{"formula": "MgZr3", "sg": "P4/mmm, #123", "case": "substitutional hafnium impurity at the zirconium site (next to 12 Zr), on 1 of 27 sublattice sites", "xc": "DFT (r2SCAN)", "unit-cell parameter a [angstrom]": 3.156, "c lattice constant [angstrom]": 9.271, "mean dopant-site bond length (CN = 12) [angstrom]": 3.152, "relative change in mean atomic volume [%]": -0.126}